amorphous In-Ga-Zn oxide (In:Ga:Zn = 2:3:1), Ga atom (bonded to 5 O; 3.34 Å from the defect) at interstitial H (charge -1; as H on metal; nearest metals Ga at 1.7 Å, In at 2.2 Å, Ga at 2.8 Å, Zn at 2.9 Å and In at 3.0 Å)
functional: r²SCAN
remark: not checked against measurements; a learned potential made the glass; usually not the lowest form at this charge; includes a lasting rearrangement of the glass; without the cell's charged background, about 0.2 eV higher per unit of positive charge; with the core hole its sign may differ
initial-state Ga 1s binding energy relative to the average for gallium in the defect-free film: -0.23 eV
change in the atom's initial-state Ga 1s binding energy on introducing the defect: 0.05 eV

amorphous In-Ga oxide (In:Ga = 1:5), Ga atom (bonded to 4 O; 3.24 Å from the defect) at an O vacancy with two H 4.0 and 5.8 Å away (charge +2; as one H on metal and a hydroxyl; the missing O was bonded to 3 Ga; the metals nearest to the vacant site are Ga at 2.1 Å, Ga at 2.2 Å, Ga at 2.6 Å, Ga at 2.8 Å and Ga at 3.0 Å)
functional: r²SCAN
remark: not checked against measurements; a learned potential made the glass; includes a lasting rearrangement of the glass; without the cell's charged background, about 0.2 eV higher per unit of positive charge; with the core hole its sign may differ
initial-state Ga 1s binding energy relative to the average for gallium in the defect-free film: 0.18 eV
change in the atom's initial-state Ga 1s binding energy on introducing the defect: 0.15 eV

amorphous Ga-Zn oxide (Ga:Zn = 5:1), Ga atom (bonded to 5 O; to 4 O without the defect; 3.43 Å from the defect) at interstitial H (charge -1; as a hydroxyl; nearest metals Ga at 2.4 Å, Ga at 2.5 Å, Ga at 2.8 Å, Ga at 3.0 Å and Ga at 3.2 Å)
functional: r²SCAN
remark: not checked against measurements; a learned potential made the glass; metals trap two of the electrons; includes a lasting rearrangement of the glass; without the cell's charged background, about 0.2 eV higher per unit of positive charge; with the core hole its sign may differ
initial-state Ga 1s binding energy relative to the average for gallium in the defect-free film: -0.29 eV
change in the atom's initial-state Ga 1s binding energy on introducing the defect: -0.11 eV

amorphous In-Ga mixed oxide with a molar In-to-Ga ratio of 3:1, Ga atom (neighbours O at 1.86, 1.87, 1.97 and 2.01 Å; H at 1.69 Å; nearest metal In at 3.19 Å; 1.69 Å from the defect) at an O vacancy holding one H (charge +1; as H on metal; the missing O was bonded to 3 In and 1 Ga; nearest metals Ga at 1.8 Å, In at 2.2 Å, In at 2.3 Å, In at 2.8 Å and Ga at 3.4 Å)
functional: r²SCAN
remark: not checked against measurements; a learned potential made the glass; without the cell's charged background, about 0.2 eV higher per unit of positive charge; with the core hole its sign may differ
initial-state Ga 1s binding energy relative to the average for gallium in the defect-free film: 0.12 eV
change in the atom's initial-state Ga 1s binding energy on introducing the defect: 0.43 eV

amorphous Ga-Zn mixed oxide with a molar Ga-to-Zn ratio of 2:1, Ga atom (bonded to 4 O; to 5 O without the defect; 2.28 Å from the defect) at an O vacancy (charge 0; the missing O was bonded to 2 Ga and 1 Zn; nearest metals Ga at 1.6 Å, Zn at 1.8 Å, Ga at 2.3 Å, Ga at 2.5 Å and Zn at 3.4 Å)
functional: r²SCAN
remark: not checked against measurements; a learned potential made the glass; with the core hole its sign may differ
initial-state Ga 1s binding energy relative to the average for gallium in the defect-free film: 0.36 eV
change in the atom's initial-state Ga 1s binding energy on introducing the defect: 0.45 eV

amorphous In-Ga-Zn oxide (In:Ga:Zn = 3:2:1), Ga atom (bonded to 4 O; 3.14 Å from the defect) at an O vacancy holding one H (charge -1; as H on metal; the missing O was bonded to 2 In, 1 Ga and 1 Zn; nearest metals Ga at 1.6 Å, In at 2.1 Å, In at 2.2 Å, Zn at 2.9 Å and Zn at 3.0 Å)
functional: r²SCAN
remark: not checked against measurements; a learned potential made the glass; it may ionize in a larger cell; metals trap two of the electrons, and in HSE06 such forms are almost never as stable as charge +1; without the cell's charged background, about 0.2 eV higher per unit of positive charge; with the core hole its sign may differ
initial-state Ga 1s binding energy relative to the average for gallium in the defect-free film: -0.33 eV
change in the atom's initial-state Ga 1s binding energy on introducing the defect: -0.31 eV

amorphous Ga2O3, Ga atom (bonded to 4 O; to 5 O without the defect; 2.03 Å from the defect) at an O vacancy (charge +2; the missing O was bonded to 3 Ga; nearest metals Ga at 1.9 Å, Ga at 1.9 Å, Ga at 2.0 Å, Ga at 3.1 Å and Ga at 3.2 Å)
functional: r²SCAN
remark: not checked against measurements; a learned potential made the glass; without the cell's charged background, about 0.2 eV higher per unit of positive charge; with the core hole its sign may differ
initial-state Ga 1s binding energy relative to the average for gallium in the defect-free film: 0.30 eV
change in the atom's initial-state Ga 1s binding energy on introducing the defect: 0.14 eV

amorphous Ga-Zn mixed oxide with a molar Ga-to-Zn ratio of 1:2, Ga atom (bonded to 6 O; 3.75 Å from the defect) at an O vacancy holding two H (charge +2; as one H on metal and a hydroxyl; the missing O was bonded to 2 Ga and 1 Zn; nearest metals Ga at 1.9 Å, Ga at 1.9 Å, Ga at 2.9 Å, Zn at 3.0 Å and Zn at 3.3 Å)
functional: r²SCAN
remark: not checked against measurements; a learned potential made the glass; without the cell's charged background, about 0.2 eV higher per unit of positive charge; with the core hole its sign may differ
initial-state Ga 1s binding energy relative to the average for gallium in the defect-free film: -0.10 eV
change in the atom's initial-state Ga 1s binding energy on introducing the defect: -0.06 eV

amorphous In-Ga mixed oxide with a molar In-to-Ga ratio of 2:1, Ga atom (with a share of the trapped electrons; neighbours O at 1.86, 1.91 and 1.98 Å; nearest metal In at 2.62 Å; 2.75 Å from the defect) at an O vacancy holding one H (charge -1; as H on metal; the missing O was bonded to 2 In and 1 Ga; nearest metals In at 1.9 Å, In at 2.0 Å, Ga at 2.8 Å, In at 3.4 Å and In at 3.4 Å)
functional: r²SCAN
remark: not checked against measurements; a learned potential made the glass; it may ionize in a larger cell; metals trap two of the electrons, and in HSE06 such forms are almost never as stable as charge +1; includes a lasting rearrangement of the glass; without the cell's charged background, about 0.2 eV higher per unit of positive charge; with the core hole its sign may differ
initial-state Ga 1s binding energy relative to the average for gallium in the defect-free film: -0.19 eV
change in the atom's initial-state Ga 1s binding energy on introducing the defect: -0.21 eV